HSE06 run on Ag2SiSe3 [Cmc21] finished: heat of formation = -0.36 eV atom⁻¹
r2SCAN run on Ir4P5N3 [P1] finished: heat of formation = -0.33 eV atom⁻¹
HSE06 run on BiY4P3S4 [I-42m] finished: heat of formation = -1.64 eV atom⁻¹
SevenNet-l3i5 (machine-learned potential) run on BaSr8Ca4 [I4/m] finished: heat of formation = 0.01 eV atom⁻¹
PET-MAD-S 1.6 (machine-learned potential) run on MgCd3STe3 [P3m1] finished: heat of formation = -0.77 eV atom⁻¹
SCAN run on Cs2Rb2RhO4 [Cm] (remark: doubtful: it includes the strain energy of another functional's geometry) finished: heat of formation = -1.33 eV atom⁻¹
PBEsol run on NiMnF6 [R-3] finished: heat of formation = -2.09 eV atom⁻¹
r2SCAN run on AlCuIrHf [F-43m] finished: heat of formation = -0.72 eV atom⁻¹
SevenNet-0 (machine-learned potential) run on ordered ZrIrSi0.25Ge0.75 [Pm] finished: heat of formation = -0.94 eV atom⁻¹
r2SCAN run on CaBaGe [Pnma] finished: heat of formation = -0.72 eV atom⁻¹
PBEsol run on alpha-copper indium diselenide finished: heat of formation = -0.41 eV atom⁻¹ [observed: formation enthalpy -200 kJ/mol]
r2SCAN+rVV10 run on Ni4CaSb2 [I4/mcm] finished: heat of formation = -0.38 eV atom⁻¹